DFT results

crystal; space group; case; functional; remark; isotropic elastic dipole (positive for lattice expansion) [eV]
rock-salt TiC; Fm-3m; P on Ti's site; r2SCAN; not checked against measurements; -5.7